Calculated properties

Within DFT-r2SCAN, the 237Np Mössbauer effect in LiTlNpF6 (space group P-31c, no. 163) is found to have a neptunium isomer shift referenced to NpAl2 of -7 mm/s.
Nb2Co3Ga2 (space group R3m, no. 160) was studied in DFT-r2SCAN, where its atomic volume equals 14.0 Å³ per atom.
TaMo2 (space group I4/mmm) was studied in DFT-r2SCAN, where its nearest-neighbour spacing d(Mo–Mo) equals 2.72 angstrom and its distance between the nearest tantalum and molybdenum atoms equals 2.79 angstrom.
Within DFT-r2SCAN, BaBiGaO4 (space group P21/m) is found to have a theoretical band gap of 3.34 eV.
RuPdGaAl (space group Pmmm) was studied in DFT-r2SCAN, where its shear elastic modulus equals 92.9 GPa, its E equals 241 GPa, its Poisson ratio (ν) equals 0.30, its mass per unit volume equals 9.23 g/cc, its modulus of hydrostatic compression equals 200 GPa and its universal anisotropy index (5G_V/GR + KV/KR − 6) equals 0.16.
Within DFT-r2SCAN, NbW3 (space group P4/mmm, no. 123) is found to have a ⟨ε2^inter⟩ (800–2500 nm) of 29.
Rb5CuO2(CO3) (space group Pmm2, no. 25) was studied in DFT-r2SCAN, where its theoretical band gap equals 1.06 eV.
SrLaAgSi3 (space group Fmmm, no. 69) was studied in DFT-r2SCAN, where its absorption cross section per unit volume of a small sphere in water from 400 to 700 nm equals 12 μm²/μm³ and its absorption cross section per unit volume of a small sphere in water from 700 to 1350 nm equals 7.0 μm²/μm³.
Within DFT-r2SCAN, La3Fe2Si7 (space group Cmmm, no. 65) is found to have a logarithmic volume derivative of the magnetic moment of 2.90 and a modulus of hydrostatic compression of 91.7 GPa.
CsPb2MnBr8 (space group P-1, no. 2) was studied in r2SCAN+U+rVV10, where its distance between the nearest manganese and bromine atoms equals 2.55 angstrom, its distance between the nearest lead and bromine atoms equals 2.90 angstrom and its distance between the nearest cesium and bromine atoms equals 3.65 angstrom.
Fe2TiSi (space group P4/mmm) was studied in DFT-r2SCAN, where its DOS(EF) equals 0.055 per eV per atom.
Within DFT-r2SCAN, HfZr2Mn9 (space group P3m1, no. 156) is found to have a DOS(EF) of 0.71 per eV per atom.
Rb2ScPuTe4 (space group P2/m, no. 10) was studied in r2SCAN+rVV10 shifted to the HSE06 gap, where its theoretical blueshift of the absorption onset from the bandgap equals 0.12 eV, its photon energy at which the direct absorption coefficient reaches 10 μm⁻¹ equals 2.61 eV, its direct-transition absorption coefficient α(589 nm) equals 4.4 per μm and its η_max of an ideal 0.5 μm thick solar cell (direct transitions only) equals 22.5 %.
La5CeP6 (space group C2/m, no. 12) was studied in r2SCAN+rVV10, where its on-site magnetic moment m_Ce equals 0.80 Bohr magnetons.
Within DFT-r2SCAN, Mg3MnRh4 (space group Pmmm, no. 47) is found to have a logarithmic volume derivative of the magnetic moment of 0.60 and a modulus of hydrostatic compression of 138 GPa.
ScHfPd2 (space group Fm-3m, no. 225) was studied in DFT-r2SCAN, where its orbital-resolved DOS at EF for Sc 3d (eV⁻¹ per Sc atom) equals 0.88, its orbital-resolved DOS at EF for Hf 5d (eV⁻¹ per Hf atom) equals 1.18 and its orbital-resolved DOS at EF for Pd 4d (eV⁻¹ per Pd atom) equals 0.27.
Within r2SCAN+rVV10, HgIn2Se4 (space group I-4, no. 82) is found to have an average electron effective mass of 0.12 mₑ.
La4Ir8P7 (space group P21/m, no. 11) was studied in DFT-r2SCAN, where its ρ × λ (worst axis) equals 82.6 ×10⁻¹⁶ Ω m².
Within DFT-r2SCAN, Ba4MgAu (space group P21/m) is found to have a theoretical band gap of 0.00 eV.
Within r2SCAN+rVV10, AgV4S8 (space group Pm, no. 6) is found to have a shear elastic modulus of 30.2 GPa, an E of 76.5 GPa, a Poisson ratio (ν) of 0.27, a mass per unit volume of 4.09 g/cc, a modulus of hydrostatic compression of 48.9 GPa and a universal anisotropy index (5G_V/GR + KV/KR − 6) of 4.5.
Within DFT-r2SCAN, Ca2RhCu3Ga4 (space group P-4m2, no. 115) is found to have a DOS(EF) of 0.39 per eV per atom.
La2Pd3Ga4Si (space group P-4m2, no. 115) was studied in DFT-r2SCAN, where its spectral extent of optical hyperbolicity equals 0.00 eV and its ⟨ε2^inter⟩ (800–2500 nm) equals 40.
Within DFT-r2SCAN, Pd8AuAs2 (space group C2/m, no. 12) is found to have an average volume of palladium atoms by Bader partitioning of 16.3 Å3, an average volume of gold atoms by Bader partitioning of 18.7 Å3 and an average volume of arsenic atoms by Bader partitioning of 13.4 Å3.
ordered YPt2In0.5Al0.5 (space group P-3m1, no. 164) was studied in DFT-r2SCAN, where its electric field gradient (EFG) Vzz at aluminum nuclei equals 3.11 ×10²¹ V/m², its Al-site field-gradient asymmetry parameter equals 0.00, its magnitude of e²qQ/h at the Al site equals 11.0 MHz and its max. NQR freq. (Al) equals 3.31 MHz.